Crystal; Symmetry; System; Theory; Remark; Result
Mo(110), with half a layer of O in threefold hollows (2×1); -; "C atom (in C6H8Ru; bonded to H, 2 C and Ru; one of 4 alike) of reacted (benzene)(1,3-cyclohexadiene)ruthenium (split into C6H8Ru (on Mo and O) and C6H6 (with no bond to the surface)), coverage 0.89 per nm²"; r²SCAN+rVV10; other products may be lower; "C–H bond length 1.08 Å; C-C bond distance 1.42 Å; C–Ru bond length 2.17 Å; height along the surface normal, measured from the adsorbate-free slab's topmost heavy atom 2.3 Å"
the gas-phase dissociative ionization e⁻ + CoF(CO)3 → Co(CO)3 + F⁺ + 2 e⁻; -; -; PBE0-D3(BJ)//ωB97X-D3(BJ); "not checked against measurements; a ground state's spin is unsure"; minimum energy thermochemically required for the reaction at 0 K 21.54 eV
wurtzite GaN:O with 12.5% anion-site substitution and 4.17% of cation sites vacant for charge compensation; -; no external stress, supercell composition Ga46N42O6; hybrid DFT (HSE06); not checked against measurements; longitudinal acoustic velocity along c (open circuit) 7.89 km/s
interstitial hydrogen in amorphous indium gallium zinc oxide (In:Ga:Zn = 5:1:3); -; average of 7 sites, each surrounded by 1 In + 1 Zn; hybrid DFT (HSE06); "a learned potential made the glass; probably too shallow; leaves out levels buried in the valence band"; occupied KS level of H measured from the conduction-band minimum, q = -1 -1.55 eV
alpha-quartz SiO2; P3221; Tc on Si's site, in its lowest form at each charge; hybrid DFT (HSE06); "the spin is unsure; the supercell may bias an open shell's anisotropy; not checked against measurements"; "(+1/0) charge transition level above the VBM at -1.5% hydrostatic volume change 3.406 eV; (+1/0) charge transition level above the VBM at +1.5% hydrostatic volume change 3.353 eV; thermodynamic transition level ε(+1/0) relative to the valence band maximum under -2% biaxial strain in the (001) plane 3.412 eV; thermodynamic transition level ε(+1/0) relative to the valence band maximum under +2% biaxial strain in the (001) plane 3.340 eV; (+1/0) charge transition level above the VBM at -1% strain under uniaxial stress along [100], most favorable defect orientation 3.397 eV; (+1/0) charge transition level above the VBM at +1% strain under uniaxial stress along [100], most favorable defect orientation 3.367 eV"
amorphous InGaZnO4 of low density (4.75 g/cm³); -; "Zn atom (bonded to 4 O; 3.13 Å from the defect) at an O vacancy (charge 0; the missing O was bonded to 3 In; nearest metals In at 1.7 Å, In at 1.9 Å, In at 2.0 Å, Zn at 3.1 Å and Zn at 3.4 Å)"; LAK on r²SCAN geometries; "such values missed their lab check; a learned potential made the glass"; ⁶⁷Zn quadrupolar coupling constant C_Q 28.9 MHz
fluorinated monoclinic HfO2(-111), with 18.3 F per nm²; -; ligand transfer F* + HCOOH → HCOO* + HF, which hands HCOO to a top Hf atom (originally bonded to 5 F and 3 O), 1.31 nm² cell; rev-vdW-DF2//r²SCAN+rVV10; "not checked against measurements; the product has a lower form; the starting site has a lower form; the surface is metastable, as it has a lower form"; "reaction energy from the separated reactants to the separated products 0.62 eV; desorption energy of the volatile product 0.36 eV"
cation-terminated In0.5Ga0.5As(001) capped with Al2O3; -; "O atom (bonded to 2 Al at 1.73 to 1.83 Å with an angle of 131°; 4.6 Å from the defect's centre; 2.7 Å into the amorphous Al2O3 from the interface) at an As vacancy (charge +3; 1.9 Å into the In0.5Ga0.5As from the interface) in a stack"; r²SCAN ΔSCF on HSE06 geometries; "atoms' shifts narrowly missed their lab check; one small model of the interface; the alloy is an ordered stand-in; includes a wider rearrangement of the stack; a bond of the stack has broken; not converged with the cell's size"; ΔBE (O 1s, same atom, with defect minus without) 0.63 eV
Ca-Si co-doped wurtzite Al0.67Sc0.33N with 4.17% Ca and 4.17% Si on the cation sites; -; fully relaxed Al28Sc16Si2Ca2N48 supercell, one special quasi-random structure; r²SCAN+rVV10; -; "effective coordination number of calcium 4.0; average bond length of Ca 2.245 Å; effective coordination number of nitrogen 3.7; average bond length of N 1.944 Å"
neutral Zn atom interacting with a neutral Ba atom in vacuum; -; CM-frame energies, classical scattering off the repulsive wall of the lowest electronic state found; scalar-relativistic MP2; not checked against measurements; "transport cross section at 100 eV 4.66 Å²; transport cross section at 300 eV 2.91 Å²; transport cross section at 1000 eV 1.64 Å²; transport cross section at 3000 eV 0.864 Å²"
gas-phase dissociative electron attachment e⁻ + Mo(MeCp)(CO)2(NO) → Mo(CO)2(NO)⁻ + MeCp; -; -; r²SCAN-D4//ωB97X-D3(BJ); not checked against measurements; minimum energy thermochemically required for the reaction at 0 K 3.05 eV
the gas-phase dissociative ionization e⁻ + AlH2(SiH3) → AlH2 + SiH3⁺ + 2 e⁻; -; -; CCSD(T)//ωB97X-D3(BJ); not checked against measurements; minimum energy thermochemically required for the reaction at 0 K 11.07 eV
C49 TiSi2; Cmcm; -; RPBE; not checked against measurements; "ρλ along the a axis at constant λ 19.8 ×10⁻¹⁶ Ω m²; resistivity–mean free path product for transport along b, constant-λ approximation 41.7 ×10⁻¹⁶ Ω m²; ρλ along the c axis at constant λ 19.1 ×10⁻¹⁶ Ω m²; ρλ averaged over directions at constant λ 23.6 ×10⁻¹⁶ Ω m²"
cubic diamond (carbon); -; Mg_C, charge 0, spin 1, about C3v symmetry, nucleus: C with 3 C at 1.49 Å and 1 Mg at 1.83 Å, 3.02 Å from the atom with the most spin; hybrid DFT (HSE06); -; "A_iso(¹³C) -3.38 MHz; anisotropic ¹³C HFC A_aniso (A∥ = A_iso + 2A_aniso) 0.01 MHz; local spin population from Voronoi analysis -0.001 electrons; s contribution to the site's PAW-sphere spin magnetisation -0.001 electrons; local p-channel spin population (PAW-sphere projection) -0.001 electrons"
SiF(CH3)3* → Si(CH3)3* + F* on W(110); -; -; harmonic transition-state theory on RPBE//rev-vdW-DF2; the reactant is unbound in this method, so this means little; "log10(kf/s⁻¹) at 200 °C 0.6; log10(kf/s⁻¹) at 300 °C 2.5; log10(kf/s⁻¹) at 400 °C 3.8"
vapor-phase conversion of Ni(CO)3 into Ni(SiH3)2(CO)3 via Si2H6 oxidative addition; -; -; transition-state theory with Eckart tunneling on r²SCAN-D4//ωB97X-D3(BJ); "the same calculation in ωB97M-V missed its lab check on rates; may be far slower at low pressure"; "log₁₀ of the second-order rate constant (cm³ molecule⁻¹ s⁻¹) in the infinite-pressure limit at 100 °C -14.4; log₁₀ of the second-order rate constant (cm³ molecule⁻¹ s⁻¹) in the infinite-pressure limit at 200 °C -14.3; log₁₀ of the second-order rate constant (cm³ molecule⁻¹ s⁻¹) in the infinite-pressure limit at 300 °C -14.2; log₁₀ of the second-order rate constant (cm³ molecule⁻¹ s⁻¹) in the infinite-pressure limit at 400 °C -14.1"